DFT results

Formula & Case & Functional & Bond length from Zn to ammonia [Å] \\
\hline
aqueous-phase [Zn(NH3)4]2+ & four-coordinate tetrahedral, total spin 0 & B3LYP-D4/C-PCM with no outer waters & 2.051 \\